According to MS2, WMoPt3Al7 [P312] has a density of electronic states g(E) within roughly 0.4 eV on either side of the Fermi level of 0.425 states/eV per atom.

According to rev-vdW-DF2, MnOF [Pnma, no. 62] has a density of electronic states g(E) within roughly 0.4 eV on either side of the Fermi level of 0.213 states/eV per atom, an electron spin polarization in an energy window around E$_{F}$ of 98.91 % and a maximum site-projected spin moment of 3.701 μ_B.

At the SCAN level, 1T-palladium diselenide [P$\bar{3}$m1, no. 164] shows a density of electronic states g(E) within roughly 0.4 eV on either side of the Fermi level of 0.347 states/eV per atom.

At the PBE level, a phosphorus-for-carbon substitution in HfNbCN [P4/mmm, no. 123] (with 25% phosphorus) shows a density of electronic states g(E) within roughly 0.4 eV on either side of the Fermi level of 0.287 states/eV per atom.

At the PBE level, a niobium-for-zirconium substitution in ZrTiN$_{2}$ [R$\bar{3}$m, no. 166] (1/7 substitution) shows a density of electronic states g(E) within roughly 0.4 eV on either side of the Fermi level of 0.379 states/eV per atom.

According to PBE, a sheet of TaS2 (remark: doubtful) has a density of electronic states g(E) within roughly 0.4 eV on either side of the Fermi level of 0.448 states/eV per atom.

According to LDA, Zn substituting for Cu in TiCuAl4 [I4/mmm] (1 in 4) (remark: doubtful) has a density of electronic states g(E) within roughly 0.4 eV on either side of the Fermi level of 0.704 states/eV per atom.

According to PBE, a bismuth-for-indium substitution in La$_{3}$InN [P4/mmm, no. 123] (25% Bi doping, -1.2% biaxial strain in the (001) plane) has a density of electronic states g(E) within roughly 0.4 eV on either side of the Fermi level of 0.544 states/eV per atom.

According to PBE, a neutral native platinum interstitial in PtTe [R$\bar{3}$m, no. 166] (28-atom simulation cell) has a density of electronic states g(E) within roughly 0.4 eV on either side of the Fermi level of 0.467 states/eV per atom.

At the LDA level, an antimony-for-molybdenum substitution in NbMoS$_{2}$Se$_{2}$ [P$\bar{6}$m2, no. 187] (1/4 substitution) (remark: doubtful) shows a density of electronic states g(E) within roughly 0.4 eV on either side of the Fermi level of 0.563 states/eV per atom.

According to vdW-DF2, a neutral S vacancy (next to 6 W) in TiWCS [P-6m2] (32-atom cell) has a density of electronic states g(E) within roughly 0.4 eV on either side of the Fermi level of 0.404 states/eV per atom.

According to LDA, a nitrogen-for-carbon substitution (site 5 of 6) in TaTi$_{2}$Si$_{3}$C$_{6}$ [P3m1, no. 156] (with 4.17% nitrogen) (remark: doubtful) has a density of electronic states g(E) within roughly 0.4 eV on either side of the Fermi level of 0.172 states/eV per atom.